Q: What does HSE06 give for ScCrTeO6 (P-31c)?
A: The Λ at κ$_{cum}$/κ$_L$ = 0.5 (HSE06 phonon BTE, 300 K) is 50.7 nm and the relative weight of the four-phonon channel in the scattering of phonons that carry heat, from HSE06-based Boltzmann transport at 300 K is 2.5 %.